Simulation summary

HSE06 gives a sheet of Sb3In2GaSe6Te3 (remark: doubtful: it includes the strain energy of another functional's geometry) a mixing enthalpy ΔH<sub>mix</sub> with respect to SbGaSe<sub>2</sub>Te and SbInSe<sub>2</sub>Te in the same 2D structure of -2.106 meV/atom.